Simulation summary

formula	space group	case	functional	remark	result
Ra2PbTiO6	Fm-3m	-	r2SCANh	-	theoretical least direct gap 2.58 eV; density 9.21 g/cm³; energy above competing phases 0 meV/atom
MnPoO3	Pnma	-	r2SCAN+U	-	density 7.90 g/cm³; energy above competing phases 36 meV/atom
NaTlSeS2	Cmc2_1	-	HSE06	-	theoretical band gap 1.2 eV
NaFeZr2F11	C2/m	-	r2SCAN+U	the magnetic order is undecided	magnetic moment 0.0 μB/atom
Ti2ZnB2	Cmmm	-	r²SCAN	-	formation energy -0.8 eV/atom
LiAlS2	Pmc2_1	-	HSE06	-	magnetic moment 0.0 μB/atom
Pt2Bi	Fd-3m	-	r²SCAN	-	volume 19 Å³/atom
Li2Hg3S4	P-1	-	HSE06	-	theoretical least direct gap 2.73 eV
KCuF4	Cmc2_1	-	a switching path (energies and Berry phases in r2SCAN+rVV10)	-	ideal switching field 10.4 MV/cm
Li3Lu3Sn2Ge	P-62m	no spin	r²SCAN	-	bulk modulus 59 GPa
Sr2Ag3Si5	P-4m2	-	GGA-PBE	-	density 5.23 g/cm³; energy above competing phases 64 meV/atom; cohesive energy 3.59 eV/atom; states at Fermi level 0.36 per eV per atom
CsRu(AsO4)2	C2/m	-	r²SCAN	-	largest atomic moment 1.51 μB; magnetisation 0.00 T; lead of parallel spins over the best other order -52.6 meV per magnetic atom